DFT results

H out-diffusion at the Si/Ti-terminated (131) face of C54-type TiSi₂ (axes a < b < c, the most weakly bound atom of an adsorbed layer of 9.5 H atoms/nm² (7 per cell), with the others left on the surface, from its most stable site 2.15 to 4.3 Å deep to that up to 2.15 Å deep, no tunneling) was studied in RPBE + harmonic transition-state theory on rescaled rev-vdW-DF2 geometries and vibrations (remark: not checked against measurements), where its log10 of the rate constant in s⁻¹ (200 °C) equals 8.2, its log10 of the rate constant in s⁻¹ (300 °C) equals 9.0 and its log10 of the rate constant in s⁻¹ (400 °C) equals 9.6. Within BEEF-vdW + harmonic transition-state theory on rescaled rev-vdW-DF2 geometries and vibrations, inward diffusion of O at the ferromagnetic Co(0001) surface (the most weakly bound atom of an adsorbed layer of 4.2 O atoms/nm² (2 per cell), with the others left on the surface, from its most stable site up to 2.15 Å deep to that 2.15 to 4.3 Å deep) (remark: not checked against measurements; a lower route may have been missed) is found to have a log10 of the rate constant in s⁻¹ (200 °C) of -2.7, a log10 of the rate constant in s⁻¹ (300 °C) of 0.0 and a log10 of the rate constant in s⁻¹ (400 °C) of 1.9. The reaction Sn-O + H2O → Sn-OH + H-O of one molecule with one Sn-O bond in amorphous phase of ZnSnO₃ (one reaction site chosen for a low transition state: 2.15 Å bond, attacked Sn 6-fold coordinated by O, leaving O linked to 2 Sn and 1 Zn, making angles of 102° and 103° with the bond) was studied in transition-state theory on r²SCAN+rVV10 (remark: not checked against measurements; a learned potential made the glass; other bonds change too; the search is unsure in glasses with a metal; the attacked bond doesn't fully break; no tunnelling or back reaction), where its log10 of the rate constant in s⁻¹ (once the molecule is beside the bond, 400 °C) equals 8.1, its log10 of the rate per bond in s⁻¹ (in equilibrium with the gas at 1 bar, 400 °C) equals 2.9, its log10 of the rate constant in s⁻¹ (once the molecule is beside the bond, 900 °C) equals 10.4 and its log10 of the rate per bond in s⁻¹ (in equilibrium with the gas at 1 bar, 900 °C) equals 3.6. The reaction Na-O + NH3 → Na-NH2 + H-O of one molecule with one Na-O bond in amorphous phase of Na₂Si₂O₅ (at one 2.27 Å bond chosen for a low-lying TS, where the attacked Na has 4 O neighbors and the leaving O has 1 Si and 3 Na, at 88°, 120° and 139° to the bond) was studied in transition-state theory on r²SCAN+rVV10 (remark: not checked against measurements; a learned potential made the glass; other bonds change too; the search is unsure in glasses with a metal; rough, as the saddle's unstable mode wasn't resolved; a higher saddle may lie on the way; no tunnelling or back reaction), where its log10 of the rate constant in s⁻¹ (once the molecule is beside the bond, 400 °C) equals 4.3 and its log10 of the rate constant in s⁻¹ (once the molecule is beside the bond, 900 °C) equals 8.1. hydrogen ingress at the (100) face of molybdenum (1.3 × 10¹⁴ H atoms/cm², from the preferred subsurface site in the top 2.15 Å to the preferred site 2.15–4.3 Å deep, tunneling not included) was studied in rev-vdW-DF2 + harmonic transition-state theory (remark: this method missed its lab check), where its log10 of the rate constant in s⁻¹ (200 °C) equals 9.3, its log10 of the rate constant in s⁻¹ (300 °C) equals 10.0 and its log10 of the rate constant in s⁻¹ (400 °C) equals 10.5. Within r²SCAN+rVV10 + harmonic transition-state theory on rescaled rev-vdW-DF2 geometries and vibrations, O diffusion toward the bulk at the Sc-terminated ScSi(010) surface (c shortest, b longest, most weakly held atom of an adsorbed O layer, 5.2 atoms per nm² (3 per cell), remainder left on the surface, surface minimum to subsurface minimum (≤ 2.15 Å), both lowest-energy sites) (remark: not checked against measurements) is found to have a log10 of the rate constant in s⁻¹ (200 °C) of 2.5, a log10 of the rate constant in s⁻¹ (300 °C) of 4.3 and a log10 of the rate constant in s⁻¹ (400 °C) of 5.6. S diffusion toward the bulk at the Si-terminated ZrSi₂(021) surface (axes c < a < b, 1.6 S atoms/nm², from the most stable surface site to the most stable site within 2.58 Å below the surface) was studied in BEEF-vdW + harmonic transition-state theory on rescaled rev-vdW-DF2 geometries and vibrations (remark: not checked against measurements), where its log10 of the rate constant in s⁻¹ (200 °C) equals -39.0, its log10 of the rate constant in s⁻¹ (300 °C) equals -30.0 and its log10 of the rate constant in s⁻¹ (400 °C) equals -23.6. Within BEEF-vdW + harmonic transition-state theory on rescaled rev-vdW-DF2 geometries and vibrations, H diffusion into the Si/Ti-terminated TiSi(210) surface (axes b < c < a, 1.0 H atoms/nm², from its most stable site up to 2.15 Å deep to that 2.15 to 4.3 Å deep, no tunneling) (remark: not checked against measurements) is found to have a log10 of the rate constant in s⁻¹ (200 °C) of 3.6, a log10 of the rate constant in s⁻¹ (300 °C) of 5.3 and a log10 of the rate constant in s⁻¹ (400 °C) of 6.5. Within transition-state theory on r²SCAN+rVV10, the reaction Ge-Ge + HF → Ge-F + H-Ge of one molecule with one Ge-Ge bond in amorphous phase of GeSe (cleaving one typical 2.55 Å bond, attacked Ge center with 2 Se and 2 Ge ligands, leaving Ge with 3 Se and 1 Ge, angles to the bond at the leaving atom 105°, 115° and 132°) (remark: not checked against measurements; a learned potential made the glass; may be several orders of magnitude too high; no tunnelling or back reaction) is found to have a log10 of the rate constant in s⁻¹ (once the molecule is beside the bond, 25 °C) of -2.8 and a log10 of the rate per bond in s⁻¹ (in equilibrium with the gas at 1 bar, 25 °C) of -14.6. inward diffusion of O at the Ni/Si-terminated NiSi(010) surface (axes b < a < c, the most weakly bound atom of an adsorbed layer of 5.2 O atoms/nm² (3 per cell), with the others left on the surface, from its most stable site on the surface to that up to 2.15 Å deep) was studied in BEEF-vdW + harmonic transition-state theory on rescaled rev-vdW-DF2 geometries and vibrations (remark: not checked against measurements; a lower route may have been missed), where its log10 of the rate constant in s⁻¹ (200 °C) equals -10.6, its log10 of the rate constant in s⁻¹ (300 °C) equals -6.5 and its log10 of the rate constant in s⁻¹ (400 °C) equals -3.6. B out-diffusion at Si-terminated NbSi₂(101̄2) (boron at 1.0 atoms per nm², moving from its lowest energy minimum at depths of 2.15 to 4.3 Å to its lowest at depths up to 2.15 Å) was studied in r²SCAN+rVV10 + harmonic transition-state theory on rescaled rev-vdW-DF2 geometries and vibrations (remark: not checked against measurements; the saddle leads to a state with a displaced host atom), where its log10 of the rate constant in s⁻¹ (200 °C) equals -1.6, its log10 of the rate constant in s⁻¹ (300 °C) equals 1.0 and its log10 of the rate constant in s⁻¹ (400 °C) equals 2.8. Within r²SCAN+rVV10 + harmonic transition-state theory on rescaled rev-vdW-DF2 geometries and vibrations, in-diffusion of F at Ni-terminated δ-Ni₂Si(100) (a, b, c labelled so that b < a < c, most weakly bound adatom of the F layer at 5.7 atoms per square nanometre (3 per cell), all other adatoms left adsorbed, from the lowest-energy site on the surface to the lowest-energy site no deeper than 2.15 Å) (remark: not checked against measurements; the saddle leads to a state with another adatom moved) is found to have a log10 of the rate constant in s⁻¹ (200 °C) of -22.7, a log10 of the rate constant in s⁻¹ (300 °C) of -16.5 and a log10 of the rate constant in s⁻¹ (400 °C) of -12.2. The reaction In-O + NH3 → In-NH2 + H-O of one molecule with one In-O bond in amorphous InGaZnO4 (at one 2.14 Å bond picked as typical, with the attacked In bonded to 6 O, and the leaving O to 1 Ga and 2 In at angles of 120° and 131° to the bond) was studied in transition-state theory on r²SCAN+rVV10 (remark: not checked against measurements; a learned potential made the glass; other bonds change too; may be several orders of magnitude too high; the search is unsure in glasses with a metal; rough, as the saddle's unstable mode wasn't resolved; no tunnelling or back reaction), where its log10 of the rate constant in s⁻¹ (once the molecule is beside the bond, 25 °C) equals 7.4 and its log10 of the rate per bond in s⁻¹ (in equilibrium with the gas at 1 bar, 25 °C) equals -31.0. Within RPBE + harmonic transition-state theory on rescaled rev-vdW-DF2 geometries and vibrations, out-diffusion of H at Si-terminated MnP-structured RhSi(011) (axes b < a < c, the most weakly bound atom of an adsorbed layer of 10.1 H atoms/nm² (8 per cell), with the others left on the surface, from its most stable site up to 2.15 Å deep to that on the surface, no tunneling) (remark: not checked against measurements) is found to have a log10 of the rate constant in s⁻¹ (200 °C) of 11.4, a log10 of the rate constant in s⁻¹ (300 °C) of 11.7 and a log10 of the rate constant in s⁻¹ (400 °C) of 11.9. Within transition-state theory on r²SCAN+rVV10, the reaction Hf-O + H2S → Hf-SH + H-O of one molecule with one Hf-O bond in amorphous phase of HfSiO₄ (single site chosen for a low-energy product: bond length 1.97 Å, Hf under attack with 6 O neighbors, departing O with 2 Hf neighbors and a bond angle of 107°) (remark: not checked against measurements; a learned potential made the glass; other bonds change too; the search is unsure in glasses with a metal; includes the molecule's move from another atom, where it may react more easily; the attacked bond doesn't fully break; no tunnelling or back reaction) is found to have a log10 of the rate constant in s⁻¹ (once the molecule is beside the bond, 400 °C) of 6.6 and a log10 of the rate constant in s⁻¹ (once the molecule is beside the bond, 900 °C) of 9.4. fluorine ingress at the (100) face of rhodium (areal density 1.7 F nm⁻², inward hop from the lowest-energy on-surface site to the lowest-energy site between 2.15 and 4.3 Å deep) was studied in BEEF-vdW + harmonic transition-state theory on rescaled rev-vdW-DF2 geometries and vibrations (remark: not checked against measurements; the saddle leads to a state with a displaced host atom), where its log10 of the rate constant in s⁻¹ (200 °C) equals -43.0, its log10 of the rate constant in s⁻¹ (300 °C) equals -33.4 and its log10 of the rate constant in s⁻¹ (400 °C) equals -26.7. Within transition-state theory on r²SCAN+rVV10, the reaction Si-O + H2S → Si-SH + H-O of one molecule with one Si-O bond in silicon oxycarbide (amorphous, 9 at% C, 0 at% H, model formula Si₄₂C₁₀O₆₄) (one bond chosen as representative, 1.63 Å long, coordination 4 O at the attacked Si and 2 Si at the leaving O, angle at that O 134°) (remark: not checked against measurements; the glass is a bond-switching model; may be several orders of magnitude too high; no tunnelling or back reaction) is found to have a log10 of the rate constant in s⁻¹ (once the molecule is beside the bond, 25 °C) of -38.2 and a log10 of the rate per bond in s⁻¹ (in equilibrium with the gas at 1 bar, 25 °C) of -38.3. Within rev-vdW-DF2 + harmonic transition-state theory, F out-diffusion at Al-terminated Al₃Ti(110) (fluorine overlayer of 5.7 atoms/nm² (4 per cell), most loosely bound atom migrating from its most stable interstitial site in the top 2.15 Å to its most stable adsorption site, others left adsorbed) (remark: not checked against measurements; a lower route may have been missed) is found to have a log10 of the rate constant in s⁻¹ (200 °C) of 0.0, a log10 of the rate constant in s⁻¹ (300 °C) of 2.2 and a log10 of the rate constant in s⁻¹ (400 °C) of 3.7. Within rev-vdW-DF2 + harmonic transition-state theory, inward N diffusion at the FM Ni(111) surface (weakest-bound atom of a 4.2 atoms/nm² N adlayer (2 per supercell), from its preferred adsorption site to its preferred subsurface site in the top 2.15 Å, others still adsorbed) (remark: not checked against measurements; the saddle leads to a state with another adatom moved) is found to have a log10 of the rate constant in s⁻¹ (200 °C) of 2.8, a log10 of the rate constant in s⁻¹ (300 °C) of 4.6 and a log10 of the rate constant in s⁻¹ (400 °C) of 5.9. The reaction Hf-O + H2S → Hf-SH + H-O of one molecule with one Hf-O bond in amorphous phase of HfO₂ (one bond chosen for a low-lying TS, d(Hf–O) = 2.12 Å, ∠Hf–O–Hf = 103° and 141° from this bond, 7 O on the attacked Hf, 3 Hf on the leaving O) was studied in transition-state theory on r²SCAN+rVV10 (remark: not checked against measurements; a learned potential made the glass; other bonds change too; the search is unsure in glasses with a metal; the attacked bond doesn't fully break; a higher saddle may lie on the way; no tunnelling or back reaction), where its log10 of the rate constant in s⁻¹ (once the molecule is beside the bond, 400 °C) equals 6.7, its log10 of the rate per bond in s⁻¹ (in equilibrium with the gas at 1 bar, 400 °C) equals -5.2, its log10 of the rate constant in s⁻¹ (once the molecule is beside the bond, 900 °C) equals 9.5 and its log10 of the rate per bond in s⁻¹ (in equilibrium with the gas at 1 bar, 900 °C) equals -1.1. Within RPBE + harmonic transition-state theory on rescaled rev-vdW-DF2 geometries and vibrations, inward diffusion of S at the stepped Ru(10-15) surface (1.0 S atoms/nm², from its most stable site on the surface to that up to 2.15 Å deep) (remark: not checked against measurements; the saddle leads to a state with a displaced host atom) is found to have a log10 of the rate constant in s⁻¹ (200 °C) of -36.2, a log10 of the rate constant in s⁻¹ (300 °C) of -27.8 and a log10 of the rate constant in s⁻¹ (400 °C) of -21.8. Within RPBE + harmonic transition-state theory on rescaled rev-vdW-DF2 geometries and vibrations, nitrogen ingress at the (110) face of niobium (1.6 N atoms/nm², from the lowest-energy site within 2.15 Å below the surface to the lowest-energy site at a depth of 2.15–4.3 Å) (remark: the same calculation in rev-vdW-DF2 missed its lab check) is found to have a log10 of the rate constant in s⁻¹ (200 °C) of -2.2, a log10 of the rate constant in s⁻¹ (300 °C) of 0.5 and a log10 of the rate constant in s⁻¹ (400 °C) of 2.3. Within transition-state theory on r²SCAN+rVV10, the reaction Nb-O + NH3 → Nb-NH2 + H-O of one molecule with one Nb-O bond in amorphous phase of Nb₂O₅ (one bond chosen as representative, 2.05 Å long, coordination 7 O at the attacked Nb and 2 Nb at the leaving O, angle at that O 110°) (remark: not checked against measurements; a learned potential made the glass; other bonds change too; the search is unsure in glasses with a metal; includes the molecule's move from another atom, where it may react more easily; the attacked bond doesn't fully break; no tunnelling or back reaction) is found to have a log10 of the rate constant in s⁻¹ (once the molecule is beside the bond, 400 °C) of -2.1 and a log10 of the rate constant in s⁻¹ (once the molecule is beside the bond, 900 °C) of 4.1. Within transition-state theory on r²SCAN+rVV10, the reaction Al-O + HF → Al-F + H-O of one molecule with one Al-O bond in amorphous MgAl2O4 (at one 1.84 Å bond picked for a low transition state, with the attacked Al bonded to 5 O, and the leaving O to 2 Al and 1 Mg at angles of 94° and 141° to the bond) (remark: not checked against measurements; a learned potential made the glass; may be several orders of magnitude too high; the search is unsure in glasses with a metal; the attacked bond doesn't fully break; no tunnelling or back reaction) is found to have a log10 of the rate constant in s⁻¹ (once the molecule is beside the bond, 25 °C) of 8.8 and a log10 of the rate per bond in s⁻¹ (in equilibrium with the gas at 1 bar, 25 °C) of 8.8.